[PBEsol] hexagonal LiVTe₂ in No. 194, -1% biaxial strain in the (0001) plane: lowest zone-center optical phonon frequency (negative if imaginary) = 34.78 1/cm